Relaxed structures from a DFT study of these cases:
- the reaction Zr* + F* + CH3SH(g) → Zr(SCH3)* + HF(g) at a top Zr atom (originally bonded to 6 F; already out on the surface, 6.4 Å from its lattice site) on fluorinated monoclinic ZrO2(-111), with 18.0 F per nm²
- the reaction Zr(SCH3)* + 3 F* → Zr vacancy + ZrF3(SCH3)(g) at a top Zr atom (originally bonded to 6 F; already out on the surface, 6.4 Å from its lattice site) on fluorinated monoclinic ZrO2(-111), with 18.0 F per nm²
- the reaction Zr* + 4 F* → Zr vacancy + ZrF4(g) at a top Zr atom (originally bonded to 6 F; already out on the surface, 6.4 Å from its lattice site) on fluorinated monoclinic ZrO2(-111), with 18.0 F per nm²
- the reaction Zr* + 4 F* + CH3SH(g) → Zr vacancy + ZrF3(SCH3)(g) + HF(g) at a top Zr atom (originally bonded to 6 F; already out on the surface, 6.4 Å from its lattice site) on fluorinated monoclinic ZrO2(-111), with 18.0 F per nm²
- a top Zr atom (originally bonded to 6 F; already out on the surface, 6.4 Å from its lattice site) carrying 1 SCH3 (the surface has 1 F fewer) on fluorinated monoclinic ZrO2(-111), with 18.0 F per nm²

They can include metastable forms and reference structures, such as a clean host or a free molecule. Learned potentials proposed many of the starting structures, and made any amorphous part.

A slab (CF47H3O48SZr36), relaxed in r2SCAN+rVV10 with the first 48 atoms held:
136
Lattice="11.9703 0 0 -4.9808 11.1149 0 0 0 30" pbc="T T F"
F 9.416 1.998 6.005
F 3.769 5.708 6.004
F -1.879 9.416 6
F 6.556 1.361 6.582
F 0.907 5.067 6.582
F 7.224 8.771 6.582
F 2.499 2.951 6.812
F 8.819 6.657 6.812
F 3.168 10.36 6.813
F -0.054 2.424 6.918
F 6.268 6.127 6.92
F 0.618 9.832 6.919
F 1.662 0.015 7.116
F 7.983 3.722 7.116
F 2.332 7.427 7.116
F 10.669 0.321 7.457
F 5.018 4.027 7.457
F -0.633 7.733 7.457
Zr 9.733 2.516 7.792
Zr 4.082 6.221 7.793
Zr -1.568 9.925 7.79
O 4.276 0.652 7.855
O -1.375 4.358 7.854
O 4.945 8.062 7.856
Zr 6.382 0.217 8.083
Zr 0.73 3.923 8.081
Zr 7.05 7.628 8.082
Zr 3.832 2.529 8.253
Zr -1.818 6.235 8.253
Zr 4.502 9.94 8.254
F 8.421 0.907 8.529
F 2.77 4.612 8.528
F -2.88 8.319 8.529
Zr 0.496 0.382 8.725
Zr 6.815 4.087 8.724
Zr 1.165 7.793 8.724
F 1.828 2.098 8.913
F 8.149 5.802 8.914
F 2.499 9.507 8.915
O 5.924 2.207 8.965
O 0.273 5.912 8.964
O 6.593 9.617 8.966
O -0.662 2.122 9.224
O 5.658 5.827 9.225
O 0.008 9.533 9.225
O 8.57 3.279 9.473
O 2.92 6.984 9.473
O -2.73 10.69 9.473
O 3.852 2.966 10.197
O -1.8 6.672 10.2
O 4.521 10.372 10.201
O 6.656 0.241 10.514
O 1.004 3.946 10.513
O 7.327 7.652 10.515
O 0.224 0.287 10.843
O 6.544 3.993 10.841
O 0.893 7.699 10.839
Zr 5.555 2.02 11.125
Zr -0.093 5.724 11.124
Zr 6.229 9.43 11.129
O 4.252 0.46 11.31
Zr -0.286 2.363 11.344
O -1.399 4.167 11.309
Zr 6.038 6.067 11.338
O 4.923 7.872 11.312
Zr 0.386 9.771 11.337
Zr 8.609 3.541 11.544
Zr 2.957 7.247 11.541
Zr -2.694 10.949 11.546
O 9.717 1.735 11.561
O 4.072 5.442 11.565
O -1.58 9.144 11.567
Zr 8.421 0.173 11.749
Zr 2.77 3.883 11.746
Zr -2.881 7.584 11.755
O 1.781 1.91 12.032
O 8.099 5.615 12.035
O 2.448 9.316 12.036
O 7.317 1.955 12.373
O 1.67 5.666 12.366
O -3.98 9.364 12.376
O 4.47 2.93 12.679
O -1.171 6.636 12.682
O 5.148 10.346 12.686
O -0.258 2.613 13.41
O 6.071 6.325 13.408
O 0.414 10.025 13.408
O 8.975 3.786 13.65
O 2.664 0.086 13.658
O 3.335 7.489 13.655
O 2.4 3.7 13.903
O -3.245 7.387 13.92
O 3.064 11.097 13.902
F 0.18 0.101 13.983
F 6.484 3.806 13.961
F 0.847 7.508 13.977
Zr 1.502 1.827 14.14
Zr 7.827 5.511 14.148
Zr 2.18 9.225 14.152
F 5.548 1.282 14.354
F -0.08 4.989 14.38
F 6.232 8.686 14.361
Zr 4.483 3.369 14.626
Zr -1.156 7.076 14.625
Zr 5.16 10.793 14.629
Zr 7.596 1.98 14.757
Zr 1.959 5.689 14.781
Zr -3.706 9.385 14.805
O 9.684 1.556 14.985
O 4.059 5.259 15.004
O -1.601 8.957 15.014
Zr -1.433 3.409 15.141
Zr 4.911 7.099 15.098
Zr -0.746 10.802 15.097
F 3.293 1.876 15.427
F -2.326 5.554 15.436
F 3.979 9.286 15.424
F 0.363 2.236 15.767
F 6.675 5.901 15.766
F 1.018 9.604 15.762
F 8.339 3.512 15.929
F 2.729 7.189 15.959
F -2.918 10.875 15.973
F 5.806 2.958 16.071
F 0.149 6.679 16.091
F 6.494 10.353 16.072
F 7.424 0.856 16.278
F 1.825 4.563 16.3
F 8.108 8.235 16.309
F 4.544 0.187 16.891
F 5.214 7.589 16.897
S -1.048 3.712 17.529
H 8.668 4.53 17.966
H -2.085 5.831 18.051
C 9.673 4.788 18.288
H 9.755 4.653 19.365

A slab (CF47H3O48SZr36), relaxed in r2SCAN+rVV10 with the first 48 atoms held:
136
Lattice="11.9703 0 0 -4.9808 11.1149 0 0 0 30" pbc="T T F"
F 9.416 1.998 6.005
F 3.769 5.708 6.004
F -1.879 9.416 6
F 6.556 1.361 6.582
F 0.907 5.067 6.582
F 7.224 8.771 6.582
F 2.499 2.951 6.812
F 8.819 6.657 6.812
F 3.168 10.36 6.813
F -0.054 2.424 6.918
F 6.268 6.127 6.92
F 0.618 9.832 6.919
F 1.662 0.015 7.116
F 7.983 3.722 7.116
F 2.332 7.427 7.116
F 10.669 0.321 7.457
F 5.018 4.027 7.457
F -0.633 7.733 7.457
Zr 9.733 2.516 7.792
Zr 4.082 6.221 7.793
Zr -1.568 9.925 7.79
O 4.276 0.652 7.855
O -1.375 4.358 7.854
O 4.945 8.062 7.856
Zr 6.382 0.217 8.083
Zr 0.73 3.923 8.081
Zr 7.05 7.628 8.082
Zr 3.832 2.529 8.253
Zr -1.818 6.235 8.253
Zr 4.502 9.94 8.254
F 8.421 0.907 8.529
F 2.77 4.612 8.528
F -2.88 8.319 8.529
Zr 0.496 0.382 8.725
Zr 6.815 4.087 8.724
Zr 1.165 7.793 8.724
F 1.828 2.098 8.913
F 8.149 5.802 8.914
F 2.499 9.507 8.915
O 5.924 2.207 8.965
O 0.273 5.912 8.964
O 6.593 9.617 8.966
O -0.662 2.122 9.224
O 5.658 5.827 9.225
O 0.008 9.533 9.225
O 8.57 3.279 9.473
O 2.92 6.984 9.473
O -2.73 10.69 9.473
O 3.852 2.963 10.194
O -1.802 6.672 10.204
O 4.523 10.371 10.2
O 6.659 0.234 10.512
O 1.004 3.954 10.518
O 7.331 7.657 10.527
O 0.223 0.287 10.844
O 6.543 3.993 10.841
O 0.896 7.699 10.84
Zr 5.563 2.014 11.12
Zr -0.11 5.736 11.142
Zr 6.234 9.431 11.131
O 4.256 0.459 11.308
Zr -0.286 2.37 11.35
O -1.405 4.168 11.304
Zr 6.039 6.069 11.339
O 4.92 7.873 11.311
Zr 0.382 9.768 11.334
Zr 8.608 3.54 11.547
Zr 2.962 7.247 11.532
Zr -2.694 10.955 11.547
O 9.724 1.733 11.575
O 4.066 5.439 11.565
O -1.585 9.15 11.555
Zr 8.424 0.17 11.748
Zr 2.769 3.872 11.732
Zr -2.866 7.584 11.774
O 1.773 1.914 12.03
O 8.099 5.613 12.032
O 2.448 9.309 12.042
O 7.32 1.948 12.366
O 1.665 5.669 12.384
O -3.978 9.371 12.394
O 4.478 2.919 12.666
O -1.154 6.647 12.705
O 5.141 10.337 12.684
O -0.231 2.683 13.417
O 6.062 6.331 13.403
O 0.398 9.982 13.406
O 2.668 0.116 13.643
O 8.967 3.782 13.652
O 3.306 7.459 13.661
O 2.425 3.69 13.893
F 6.488 3.8 13.948
O -3.265 7.386 13.926
O 3.055 11.089 13.901
F 0.155 0.131 13.965
Zr 7.815 5.511 14.138
Zr 1.497 1.829 14.155
F 0.835 7.471 14.177
Zr 2.16 9.219 14.15
F 5.555 1.261 14.342
F 6.21 8.686 14.359
F -0.075 5.08 14.512
Zr 4.506 3.346 14.609
Zr 5.141 10.789 14.626
Zr 2.037 5.674 14.685
Zr -1.215 7.094 14.707
Zr 7.61 1.975 14.759
Zr -3.73 9.408 14.792
O 9.701 1.56 14.955
O 4.106 5.237 14.983
O -1.65 9.008 14.988
Zr 4.913 7.1 15.123
Zr -0.761 10.814 15.102
Zr -1.43 3.427 15.156
F 3.303 1.884 15.436
F -2.387 5.532 15.442
F 3.963 9.268 15.419
F 0.363 2.248 15.776
F 6.667 5.901 15.766
F 1.024 9.666 15.764
F 8.35 3.481 15.946
F -2.975 10.941 15.935
F 2.761 7.133 15.973
F 5.835 2.927 16.053
F 6.481 10.358 16.062
F 7.461 0.845 16.28
F 1.79 4.65 16.266
F 8.1 8.255 16.298
F -0.247 6.887 16.364
F 4.481 0.162 16.912
F 5.238 7.608 16.909
S -1.056 3.704 17.543
H 8.669 4.568 17.942
H -2.042 5.826 18.107
C 9.67 4.786 18.304
H 9.712 4.609 19.376

A slab (CF47H3O48SZr36), relaxed in r2SCAN+rVV10 with the first 48 atoms held:
136
Lattice="11.9703 0 0 -4.9808 11.1149 0 0 0 30" pbc="T T F"
F 9.416 1.998 6.005
F 3.769 5.708 6.004
F -1.879 9.416 6
F 6.556 1.361 6.582
F 0.907 5.067 6.582
F 7.224 8.771 6.582
F 2.499 2.951 6.812
F 8.819 6.657 6.812
F 3.168 10.36 6.813
F -0.054 2.424 6.918
F 6.268 6.127 6.92
F 0.618 9.832 6.919
F 1.662 0.015 7.116
F 7.983 3.722 7.116
F 2.332 7.427 7.116
F 10.669 0.321 7.457
F 5.018 4.027 7.457
F -0.633 7.733 7.457
Zr 9.733 2.516 7.792
Zr 4.082 6.221 7.793
Zr -1.568 9.925 7.79
O 4.276 0.652 7.855
O -1.375 4.358 7.854
O 4.945 8.062 7.856
Zr 6.382 0.217 8.083
Zr 0.73 3.923 8.081
Zr 7.05 7.628 8.082
Zr 3.832 2.529 8.253
Zr -1.818 6.235 8.253
Zr 4.502 9.94 8.254
F 8.421 0.907 8.529
F 2.77 4.612 8.528
F -2.88 8.319 8.529
Zr 0.496 0.382 8.725
Zr 6.815 4.087 8.724
Zr 1.165 7.793 8.724
F 1.828 2.098 8.913
F 8.149 5.802 8.914
F 2.499 9.507 8.915
O 5.924 2.207 8.965
O 0.273 5.912 8.964
O 6.593 9.617 8.966
O -0.662 2.122 9.224
O 5.658 5.827 9.225
O 0.008 9.533 9.225
O 8.57 3.279 9.473
O 2.92 6.984 9.473
O -2.73 10.69 9.473
O 3.855 2.968 10.195
O -1.802 6.667 10.198
O 4.518 10.373 10.206
O 6.66 0.246 10.527
O 1.008 3.94 10.508
O 7.327 7.658 10.525
O 0.228 0.285 10.844
O 6.542 3.994 10.842
O 0.892 7.7 10.838
Zr 5.562 2.02 11.126
Zr -0.085 5.721 11.117
Zr 6.208 9.442 11.151
O 4.247 0.46 11.302
Zr -0.292 2.359 11.332
O -1.391 4.165 11.306
O 4.917 7.872 11.309
Zr 0.387 9.773 11.338
Zr 6.042 6.073 11.355
O 9.713 1.743 11.546
Zr 8.606 3.553 11.548
Zr 2.958 7.247 11.544
Zr -2.687 10.943 11.53
O 4.082 5.44 11.588
O -1.588 9.138 11.566
Zr 2.772 3.882 11.74
Zr -2.885 7.565 11.747
Zr 8.438 0.178 11.771
O 1.782 1.902 12.034
O 8.091 5.616 12.047
O 2.449 9.316 12.032
O 7.319 1.968 12.389
O 1.674 5.662 12.356
O -3.988 9.363 12.401
O 4.454 2.913 12.672
O -1.163 6.625 12.67
O 5.166 10.362 12.711
O -0.273 2.554 13.405
O 6.107 6.414 13.424
O 0.405 10.04 13.399
O 9.001 3.817 13.629
O 2.636 0.046 13.659
O 3.323 7.486 13.66
O 2.387 3.693 13.898
F 6.444 3.851 13.916
O -3.216 7.374 13.919
F 0.853 7.513 13.943
O 3.041 11.104 13.912
Zr 1.496 1.809 14.124
Zr 2.168 9.233 14.135
F 0.169 0.063 14.201
Zr 7.827 5.5 14.196
F 5.527 1.284 14.347
F -0.061 4.97 14.35
F 6.23 8.805 14.523
Zr 4.457 3.375 14.611
Zr -1.126 7.052 14.608
Zr -3.612 9.37 14.688
Zr 5.09 10.827 14.719
Zr 7.56 2.026 14.757
Zr 1.976 5.699 14.776
O 9.617 1.625 14.969
O 4.073 5.271 14.966
O -1.546 8.938 14.992
Zr -1.406 3.407 15.116
Zr 4.916 7.13 15.12
Zr -0.739 10.806 15.124
F 3.278 1.859 15.415
F -2.301 5.57 15.444
F 3.914 9.267 15.428
F 0.384 2.312 15.754
F 8.193 3.675 15.839
F 6.654 5.938 15.784
F 1.012 9.615 15.759
F 5.777 2.962 16.05
F 0.226 6.644 16.046
F 2.753 7.157 15.983
F -2.885 10.826 15.979
F 7.413 0.895 16.277
F 1.85 4.552 16.297
F 8.058 8.365 16.274
F 6.052 10.655 16.38
F 4.567 0.213 16.906
F 5.185 7.594 16.928
S -1.405 3.72 17.533
H 0.903 3.287 18.109
H -0.083 1.8 18.173
C -0.056 2.864 18.395
H -0.227 3.019 19.458

A slab (CF47H3O48SZr36), relaxed in r2SCAN+rVV10 with the first 48 atoms held:
136
Lattice="11.9703 0 0 -4.9808 11.1149 0 0 0 30" pbc="T T F"
F 9.416 1.998 6.005
F 3.769 5.708 6.004
F -1.879 9.416 6
F 6.556 1.361 6.582
F 0.907 5.067 6.582
F 7.224 8.771 6.582
F 2.499 2.951 6.812
F 8.819 6.657 6.812
F 3.168 10.36 6.813
F -0.054 2.424 6.918
F 6.268 6.127 6.92
F 0.618 9.832 6.919
F 1.662 0.015 7.116
F 7.983 3.722 7.116
F 2.332 7.427 7.116
F 10.669 0.321 7.457
F 5.018 4.027 7.457
F -0.633 7.733 7.457
Zr 9.733 2.516 7.792
Zr 4.082 6.221 7.793
Zr -1.568 9.925 7.79
O 4.276 0.652 7.855
O -1.375 4.358 7.854
O 4.945 8.062 7.856
Zr 6.382 0.217 8.083
Zr 0.73 3.923 8.081
Zr 7.05 7.628 8.082
Zr 3.832 2.529 8.253
Zr -1.818 6.235 8.253
Zr 4.502 9.94 8.254
F 8.421 0.907 8.529
F 2.77 4.612 8.528
F -2.88 8.319 8.529
Zr 0.496 0.382 8.725
Zr 6.815 4.087 8.724
Zr 1.165 7.793 8.724
F 1.828 2.098 8.913
F 8.149 5.802 8.914
F 2.499 9.507 8.915
O 5.924 2.207 8.965
O 0.273 5.912 8.964
O 6.593 9.617 8.966
O -0.662 2.122 9.224
O 5.658 5.827 9.225
O 0.008 9.533 9.225
O 8.57 3.279 9.473
O 2.92 6.984 9.473
O -2.73 10.69 9.473
O 3.853 2.969 10.195
O -1.802 6.67 10.202
O 4.521 10.37 10.201
O 6.657 0.242 10.514
O 1.005 3.948 10.511
O 7.328 7.65 10.522
O 0.225 0.285 10.842
O 6.544 3.995 10.841
O 0.893 7.7 10.838
Zr 5.556 2.02 11.124
Zr -0.094 5.726 11.123
Zr 6.227 9.43 11.132
O 4.25 0.458 11.302
Zr -0.289 2.362 11.336
O -1.396 4.166 11.306
Zr 6.042 6.066 11.35
O 4.924 7.871 11.317
Zr 0.384 9.77 11.337
Zr 8.607 3.547 11.546
Zr 2.959 7.249 11.54
Zr -2.691 10.944 11.54
O 9.717 1.736 11.557
O 4.075 5.442 11.574
O -1.582 9.141 11.569
Zr 8.421 0.178 11.749
Zr 2.769 3.886 11.74
Zr -2.886 7.576 11.764
O 1.78 1.909 12.026
O 2.449 9.317 12.035
O 8.101 5.61 12.05
O 7.316 1.96 12.371
O 1.671 5.67 12.364
O -3.98 9.362 12.384
O 4.46 2.922 12.673
O -1.17 6.635 12.685
O 5.149 10.352 12.687
O -0.259 2.598 13.406
O 6.083 6.337 13.418
O 0.414 10.034 13.405
O 8.998 3.781 13.64
O 2.671 0.085 13.65
O 3.331 7.489 13.657
O 2.395 3.703 13.897
F 6.47 3.815 13.935
O -3.244 7.381 13.93
O 3.062 11.106 13.9
F 0.183 0.1 13.993
F 0.848 7.522 13.956
Zr 1.515 1.82 14.124
Zr 2.182 9.235 14.147
Zr 7.834 5.492 14.183
F 5.546 1.287 14.351
F -0.068 4.986 14.368
F 6.226 8.709 14.376
Zr 4.475 3.377 14.615
Zr -1.149 7.079 14.624
Zr 5.152 10.807 14.632
Zr 7.586 2.002 14.762
Zr 1.962 5.707 14.77
Zr -3.703 9.385 14.793
O 9.668 1.572 15.004
O 4.054 5.264 15
O -1.601 8.961 15.016
Zr -1.397 3.396 15.12
Zr 4.915 7.106 15.102
Zr -0.743 10.805 15.095
F 3.289 1.88 15.424
F -2.306 5.563 15.435
F 3.971 9.296 15.42
F 0.375 2.253 15.753
F 6.657 5.91 15.775
F 1.018 9.612 15.758
F 8.248 3.613 15.87
F 2.74 7.19 15.965
F -2.928 10.885 15.963
F 5.785 2.963 16.062
F 0.195 6.674 16.062
F 6.457 10.399 16.095
F 7.417 0.879 16.282
F 1.81 4.566 16.292
F 8.081 8.265 16.31
F 4.537 0.192 16.89
F 5.215 7.614 16.896
S -1.362 3.725 17.539
H 0.964 3.357 18.09
H 0.02 1.849 18.193
C 0.02 2.917 18.395
H -0.141 3.086 19.458

A slab (CF47H3O48SZr36), relaxed in r2SCAN+rVV10 with the first 48 atoms held:
136
Lattice="11.9703 0 0 -4.9808 11.1149 0 0 0 30" pbc="T T F"
F 9.416 1.998 6.005
F 3.769 5.708 6.004
F -1.879 9.416 6
F 6.556 1.361 6.582
F 0.907 5.067 6.582
F 7.224 8.771 6.582
F 2.499 2.951 6.812
F 8.819 6.657 6.812
F 3.168 10.36 6.813
F -0.054 2.424 6.918
F 6.268 6.127 6.92
F 0.618 9.832 6.919
F 1.662 0.015 7.116
F 7.983 3.722 7.116
F 2.332 7.427 7.116
F 10.669 0.321 7.457
F 5.018 4.027 7.457
F -0.633 7.733 7.457
Zr 9.733 2.516 7.792
Zr 4.082 6.221 7.793
Zr -1.568 9.925 7.79
O 4.276 0.652 7.855
O -1.375 4.358 7.854
O 4.945 8.062 7.856
Zr 6.382 0.217 8.083
Zr 0.73 3.923 8.081
Zr 7.05 7.628 8.082
Zr 3.832 2.529 8.253
Zr -1.818 6.235 8.253
Zr 4.502 9.94 8.254
F 8.421 0.907 8.529
F 2.77 4.612 8.528
F -2.88 8.319 8.529
Zr 0.496 0.382 8.725
Zr 6.815 4.087 8.724
Zr 1.165 7.793 8.724
F 1.828 2.098 8.913
F 8.149 5.802 8.914
F 2.499 9.507 8.915
O 5.924 2.207 8.965
O 0.273 5.912 8.964
O 6.593 9.617 8.966
O -0.662 2.122 9.224
O 5.658 5.827 9.225
O 0.008 9.533 9.225
O 8.57 3.279 9.473
O 2.92 6.984 9.473
O -2.73 10.69 9.473
O 3.829 2.946 10.224
O -1.802 6.649 10.197
O 4.526 10.403 10.192
O 6.646 0.265 10.548
O 1.01 3.904 10.544
O 7.344 7.628 10.526
O 0.24 0.315 10.815
O 6.548 3.998 10.825
O 0.888 7.706 10.836
Zr -0.061 5.721 11.144
Zr 6.197 9.429 11.131
Zr 5.527 2.051 11.176
O 4.93 7.858 11.229
Zr -0.272 2.353 11.279
O -1.389 4.155 11.345
Zr 6.039 6.066 11.35
Zr 0.41 9.772 11.342
O 4.24 0.458 11.366
Zr 8.613 3.549 11.483
Zr -2.683 10.955 11.515
O 9.739 1.756 11.575
O 4.095 5.428 11.587
Zr 2.964 7.244 11.551
O -1.581 9.151 11.595
Zr -2.871 7.558 11.741
Zr 8.441 0.167 11.772
Zr 2.801 3.877 11.858
O 2.462 9.332 12.004
O 8.092 5.569 12.097
O 1.758 1.86 12.158
O 1.702 5.672 12.306
O -3.986 9.404 12.312
O 7.348 2.012 12.381
O 4.484 2.92 12.743
O -1.174 6.628 12.658
O 5.198 10.336 12.681
F -0.265 2.601 13.369
O 6.05 6.409 13.42
O 0.5 10.07 13.397
O 3.485 7.65 13.574
F 8.921 3.757 13.653
O -2.339 11.068 13.833
O 8.096 0.02 13.894
O -3.263 7.432 13.88
O 2.35 3.705 14.019
F 0.874 7.532 13.989
Zr 7.682 5.494 14.221
Zr 2.252 9.209 14.155
Zr 1.45 1.751 14.257
F -0.027 5.062 14.329
O 0.232 0.099 14.417
O 6.52 3.812 14.414
Zr -3.557 9.41 14.516
F 5.609 1.358 14.577
Zr -1.171 6.954 14.625
F 6.296 8.8 14.649
Zr 7.71 2.063 14.67
Zr 5.234 10.903 14.693
Zr 4.511 3.445 14.802
O 9.754 1.696 14.944
O 3.995 5.367 15.039
Zr 1.835 5.593 15.04
O -1.492 8.915 14.953
Zr 4.86 7.196 15.129
Zr -0.603 10.768 15.064
F 3.252 1.733 15.391
F -2.513 5.652 15.438
F 4.006 9.355 15.452
F 6.753 6.308 15.821
F 2.617 7.367 15.823
F 1.151 9.789 15.802
F 0.376 2.322 15.906
F 0.179 6.643 16.131
F 8.47 3.417 16.168
F 7.465 1.06 16.301
F -3.734 9.29 16.399
F 5.08 3.09 16.592
F 1.91 4.553 16.597
Zr 10.303 2.574 16.825
F -1.019 10.844 16.909
F 4.939 7.52 17.005
F -0.84 4.252 17.143
S 10.899 0.024 17.227
H 3.585 10.866 17.915
H 4.611 9.447 18.282
C 4.552 10.532 18.281
F 9.48 2.367 18.513
H 4.722 10.93 19.278

A slab (CF47H3O48SZr36), relaxed in r2SCAN+rVV10 with the first 48 atoms held:
136
Lattice="11.9703 0 0 -4.9808 11.1149 0 0 0 30" pbc="T T F"
F 9.416 1.998 6.005
F 3.769 5.708 6.004
F -1.879 9.416 6
F 6.556 1.361 6.582
F 0.907 5.067 6.582
F 7.224 8.771 6.582
F 2.499 2.951 6.812
F 8.819 6.657 6.812
F 3.168 10.36 6.813
F -0.054 2.424 6.918
F 6.268 6.127 6.92
F 0.618 9.832 6.919
F 1.662 0.015 7.116
F 7.983 3.722 7.116
F 2.332 7.427 7.116
F 10.669 0.321 7.457
F 5.018 4.027 7.457
F -0.633 7.733 7.457
Zr 9.733 2.516 7.792
Zr 4.082 6.221 7.793
Zr -1.568 9.925 7.79
O 4.276 0.652 7.855
O -1.375 4.358 7.854
O 4.945 8.062 7.856
Zr 6.382 0.217 8.083
Zr 0.73 3.923 8.081
Zr 7.05 7.628 8.082
Zr 3.832 2.529 8.253
Zr -1.818 6.235 8.253
Zr 4.502 9.94 8.254
F 8.421 0.907 8.529
F 2.77 4.612 8.528
F -2.88 8.319 8.529
Zr 0.496 0.382 8.725
Zr 6.815 4.087 8.724
Zr 1.165 7.793 8.724
F 1.828 2.098 8.913
F 8.149 5.802 8.914
F 2.499 9.507 8.915
O 5.924 2.207 8.965
O 0.273 5.912 8.964
O 6.593 9.617 8.966
O -0.662 2.122 9.224
O 5.658 5.827 9.225
O 0.008 9.533 9.225
O 8.57 3.279 9.473
O 2.92 6.984 9.473
O -2.73 10.69 9.473
O 3.833 2.949 10.226
O -1.802 6.65 10.198
O 4.527 10.405 10.185
O 6.646 0.265 10.548
O 1.011 3.907 10.548
O 7.343 7.627 10.518
O 0.238 0.313 10.814
O 6.55 4 10.826
O 0.885 7.702 10.837
Zr -0.062 5.722 11.148
Zr 6.2 9.424 11.117
Zr 5.527 2.053 11.18
O 4.927 7.857 11.219
Zr -0.271 2.352 11.284
O -1.392 4.156 11.339
Zr 6.035 6.068 11.348
Zr 0.406 9.77 11.348
O 4.241 0.457 11.359
Zr 8.614 3.552 11.485
Zr -2.682 10.956 11.51
O 9.744 1.754 11.583
O 4.096 5.429 11.592
Zr 2.961 7.244 11.552
O -1.58 9.149 11.6
Zr -2.873 7.556 11.742
Zr 8.433 0.167 11.759
Zr 2.803 3.876 11.862
O 2.454 9.328 12
O 1.776 1.86 12.141
O 8.085 5.579 12.097
O 1.702 5.672 12.316
O -3.984 9.396 12.301
O 7.351 2.016 12.383
O -1.181 6.626 12.666
O 5.177 10.306 12.661
O 4.496 2.917 12.752
F -0.213 2.673 13.364
O 6.047 6.431 13.423
O 0.494 10.07 13.407
O 3.481 7.646 13.575
F 8.911 3.785 13.655
O -2.32 11.061 13.82
O 8.094 0.008 13.872
O -3.264 7.448 13.893
O 2.363 3.704 14.018
F 0.864 7.535 13.994
O 0.216 0.125 14.24
Zr 1.467 1.74 14.241
Zr 7.675 5.509 14.219
Zr 2.255 9.209 14.157
F -0.033 5.071 14.333
O 6.532 3.819 14.452
Zr -3.554 9.443 14.495
F 5.633 1.352 14.619
Zr -1.179 6.951 14.636
Zr 5.24 10.902 14.634
Zr 7.73 2.058 14.672
F 6.327 8.831 14.731
O 9.767 1.704 14.811
Zr 4.519 3.443 14.816
Zr 1.836 5.599 15.024
O -1.517 8.914 15.012
O 3.999 5.367 15.054
Zr 4.853 7.2 15.145
Zr -0.599 10.758 15.09
F 3.265 1.719 15.382
F -2.53 5.655 15.447
F 4.027 9.362 15.444
F 6.758 6.331 15.826
F 2.615 7.371 15.821
F 1.156 9.765 15.804
F 0.432 2.221 15.944
F 0.172 6.641 16.136
F 8.526 3.329 16.21
F 7.58 0.99 16.286
F -3.728 9.798 16.359
F 10.684 0.234 16.609
F 5.065 3.092 16.613
F 1.874 4.548 16.575
Zr 10.367 2.431 16.762
F -0.895 10.904 16.95
F 4.931 7.529 17.014
F -0.925 4.161 17.097
H 8.332 0.15 18.486
H 4.97 10.627 18.887
C 9.19 0.242 19.149
S 9.887 1.926 19.057
H 8.872 0.091 20.178
